Calculations on an O atom (bonded to 1 In, 1 Ga and 2 Zn; 3.50 Å from the defect) at an O vacancy holding one H (charge -1; as H on metal; the missing O was bonded to 1 Ga and 3 Zn; nearest metals Zn at 1.8 Å, Zn at 1.9 Å, Zn at 2.0 Å, Ga at 3.0 Å and In at 3.3 Å) in glassy InGaZnO4 with HSE06 on r2SCAN geometries (remark: such values missed their lab check; a learned potential made the glass; it may ionize in a larger cell; metals trap two of the electrons, and in HSE06 such forms are almost never as stable as charge +1) yield a ¹⁷O quadrupole coupling C_Q (eQV_zz/h) of -2.38 MHz.